Computed values

With r²SCAN, we obtain for In3AsS2 in Pmma a volume of 29.0 Å³ per atom. With r²SCAN, we obtain for Ti3LiN4 in Cmmm a volume of 9.3 Å³ per atom. With PBEsol, we obtain for a Ni3CoGe4(10-1) slab in Pm (ISPIN = 1) a surface energy of 1.73 J/m². With r2SCAN+rVV10, we obtain for AlCd2BiO6 in R3 a volume of 12.3 Å³ per atom. With r²SCAN, we obtain for the (130) surface of Hf2Ni4Cu3 in C2/m (no spin) a surface energy of 2.18 J/m². With r²SCAN, we obtain for NbHf15O32 in P1 a shear modulus of 102 GPa and a Young's modulus of 263 GPa. Calculations on the (01-11) surface of SrGe2 in P-3m1 with r²SCAN yield a surface energy of 0.60 J/m². With r²SCAN, we obtain for a Sn2Ni4Sr(101) slab in I4/mcm (ISPIN = 1) a work function of 3.62 eV. Calculations on a TaLa2NaO6(011) slab in P2_1/c with r²SCAN yield an adsorption energy of NH3 on a metal or metalloid ion of -0.84 eV. With HSE06+D3, we obtain for a neutral S monovacancy (VS) in 4H-SnS2 in P6_3mc (S-rich) a formation energy of 2.41 eV. With r2SCAN+rVV10, we obtain for a VOsTe3(301) slab in P2_1/m a work function of 4.52 eV. Calculations on TlLi3Cl6 in R3 with r²SCAN yield a bulk modulus of 28 GPa. With G₀W₀@r2SCAN, we obtain for Cd2Sb2O7 in Fd-3m a computed band gap by G0W0 of 2.66 eV. Calculations on Ga2Sc in Cmmm with r2SCAN+rVV10 yield a shear modulus of 63 GPa and a Young's modulus of 151 GPa. Calculations on a PdK2CsF5(100) slab in P4/mbm with band alignment in G0W0 (on r2SCAN's bands) (remark: about 1.0 eV more on a face of like energy) yield an ionisation energy by G0W0 at the most stable face of 7.59 eV and an electron affinity by G0W0 of 1.16 eV. With the study of adsorption in BEEF-vdW (on RPBE's structures), we obtain for a RhMn2Ge3(001) slab in Cmmm a spread of the adsorption energy of O over BEEF-vdW's ensemble of 0.20 eV. With r²SCAN, we obtain for a GaMg(100) slab in I4_1/a (remark: on (100), next to Ga and Mg) a barrier to splitting gaseous H2 in r2SCAN of 0.913 eV, an energy of H2's fragments side by side in r2SCAN of 0.13 eV and a transition-state energy for splitting H2 in r2SCAN of 0.91 eV. Calculations on an inverse trirutile WCr2O6(110) slab in P4_2/mnm with r2SCAN+U yield an adsorption energy of H on an anion of -0.68 eV. Calculations on a MnK2O4(102) slab in Pnma with r²SCAN yield a surface energy of 0.30 J/m². With the study of doping limits (r2SCAN, against HSE06's band edges), we obtain for CaSiO3 in I4/mcm a n-type doping limit below the conduction-band bottom of 1.85 eV, a p-type doping limit above the valence-band top of 0.85 eV and a lower doping limit of 0.85 eV. With r2SCAN+U, we obtain for Ni4Zn3Mg24CaO32 in I4/mmm a shear modulus of 120 GPa and a Young's modulus of 292 GPa. Calculations on an orthorhombic GaAgS2(011) slab with r²SCAN yield a surface energy of 0.47 J/m². With r2SCAN+rVV10, we obtain for Cu2SnSeS2 in Cmc21 a shear modulus of 27 GPa and a Young's modulus of 72 GPa. In experiments on BaCs2Cl4 (I-43d), the density is 3.75 g/cm³ (Eu-doped). With r2SCAN+rVV10, we obtain for BaCs2Cl4 in I-42d a density of 3.86 g/cm³, an energy above competing phases of 31 meV/atom and a cohesive energy of 3.90 eV/atom. With r²SCAN, we obtain for AlRh3Mg2 in Cmmm a bulk modulus of 152 GPa. With r²SCAN, we obtain for Cu3BaSb2 in P-1 (ISPIN = 1) a computed band gap of 0.00 eV. Calculations on SnHgAg2SeS3 in Cm with r2SCAN+rVV10 yield a density of 5.90 g/cm³, an energy above competing phases of 31 meV/atom and a cohesive energy of 3.09 eV/atom. With HSE06, we obtain for Cu2ZnSiTe2S2 in Fmm2 a computed band gap of 0.97 eV. With r²SCAN, we obtain for perovskite NaSbO3 in Pnma a magnetic moment of 0.00 μB per atom. With r²SCAN, we obtain for InBaP in Pnma a formation energy of -0.96 eV per atom. With r²SCAN, we obtain for a NaO4(20-1) slab in P2/m (remark: perhaps lowered by a distortion) a surface energy of 0.31 J/m². Calculations on the (001) surface of Y2IrGe in Amm2 with r²SCAN yield a surface energy of 1.03 J/m².